Calculated properties

| compound | space group | system | method | remark | result | observed |
|---|---|---|---|---|---|---|
| SnSb3Te6 | - | I substituting for Te (site 3 of 6) in a sheet, 1 in 12 | PBEsol | doubtful | density of states N(E) averaged over approximately EF ± 0.4 eV 0.328 states/eV per atom | - |
| cubic spinel In₂CdO₄ | - | - | HSE06 | - | longitudinal sound velocity vl (polycrystalline) 5.591 km s⁻¹; polycrystalline transverse sound velocity 2.732 km s⁻¹; θD from elastic constants 380.3 K | - |
| Pb₇Se₃Te₄ | #1 | neutral Te vacancy defect (site 1 of 4), 42-atom cell, from the pure elements | AM05 | doubtful: it includes the strain energy of another functional's geometry | formation enthalpy 2.07 eV | - |
| ordered YPt₂Ge₀.₅Si₁.₅ | #115 | neutral Y antisite on the Pt site (site 1 of 3), 30-atom cell, from the pure elements | SCAN+rVV10 | doubtful: it includes the strain energy of another functional's geometry | formation enthalpy 1.73 eV | - |
| Ti6Rh7Al16 | Fm-3m | neutral Al vacancy (9-fold site), 29-atom cell | HSE06 | - | density of states N(E) averaged over approximately EF ± 0.4 eV 0.408 states/eV per atom | - |
| AlIn₃Sc₂N₆ | #25 | P dopant on a N site (site 4 of 6), 1 in 12 | PBEsol | - | theoretical ε(lowest unoccupied) − ε(highest occupied) 0.148 eV | - |
| Bi₂Pd₄Sr₃Sb₂ | #164 | Sn dopant on a Sb site, 16.7% Sn | optB88-vdW | - | density of states N(E) averaged over approximately EF ± 0.4 eV 0.418 states/eV per atom | - |
| SiC | P3m1 | - | PBEsol | - | theoretical largest energy gap near the Fermi level 1.633 eV; theoretical ε(lowest unoccupied) − ε(highest occupied) 1.633 eV | SiC (hexagonal, P63mc): band gap = 3.26 eV |
| CoCuAl4 | P3m1 | neutral Co vacancy, 24-atom cell | r²SCAN | - | largest host-atom relaxation distance 0.102 angstrom | - |
| ordered Ga₀.₅Al₀.₅P₀.₂₅Sb₀.₇₅ | #25 | - | PET-OMat-S (machine-learned potential) | - | polycrystalline transverse sound velocity 2.659 km s⁻¹; θD from elastic constants 290.9 K | - |
| SnGeSSe3 | P-1 | Te substituting for Se (site 1 of 3), 1 in 12 | rVV10 | - | cell length a 3.743 angstrom; b-axis lattice constant 6.577 angstrom; c-axis lattice parameter 12.82 angstrom; doped-site bond distance d_avg, averaged over the 3 nearest neighbours 2.892 angstrom; relative change in volume per atom 3.166 % | - |
| (100)-oriented PtCa₂O₄ surface | #55 | 11.4 Å film | HISS+SOC | - | E_vac − E_VBM 5.75 eV | - |